formula, space group, method, result
BaSb₂B₂O₇, R32, r2SCAN shifted to the HSE06 gap, refractive index at long wavelengths 1.99; electronic permittivity 3.96; refractive index at 589 nm 2.06; birefringence at long wavelengths 0.172; birefringence at 589 nm 0.219; Abbe number 19
Rb2CeSb2O6, C2/m, r2SCAN+rVV10 shifted to the HSE06 gap, refractive index at long wavelengths 1.88; electronic permittivity 3.54; refractive index at 589 nm 1.95; birefringence at long wavelengths 0.114; birefringence at 589 nm 0.142; Abbe number 15
Fr₂MgTe₂, Ibam, r2SCAN+rVV10 shifted to the HSE06 gap, refractive index at long wavelengths 2.11; electronic permittivity 4.44; refractive index at 589 nm 2.24; birefringence at long wavelengths 0.043; birefringence at 589 nm 0.053; Abbe number 11
Rb2Ag2PuSe4, C2/m, r2SCAN+rVV10 shifted to the HSE06 gap, refractive index at long wavelengths 2.73; electronic permittivity 7.47; refractive index at 589 nm 2.45; birefringence at long wavelengths 0.571; birefringence at 589 nm 0.130; onset of direct absorption at 1 per μm 1.14 eV